Computed values

r2SCAN run on rhombohedral HgMgTe2 in R3m, rhombohedral, (11-20) surface, 6.9-Å-thick slab finished: γ_surf = 0.3 J m-2
r²SCAN+SOC run on thorite (thorium silicate), (110) surface, 10.1-Å-thick slab (remark: doubtful: it includes the strain energy of another functional's geometry) finished: γ_surf = 1.3 J m-2
PBE run on tetragonal KMgSb in P4/nmm, tetragonal, (100) surface, 14.5-Å-thick slab finished: γ_surf = 0.4 J m-2
PBE run on monoclinic MoSi6W2 in C2/m, monoclinic, (100) surface, 5.9-Å-thick slab (remark: doubtful: it includes the strain energy of another functional's geometry) finished: γ_surf = 2.4 J m-2